DFT results

γ′-Ni3Al in Pm-3m, +1.6% uniaxial strain along [111] | DFT-r2SCAN | net magnetic moment μ: 0.22 Bohr magnetons per atom [measured: unstrained Ni3Al (L12, Pm-3m): saturation moment per atom 0.0575 μB]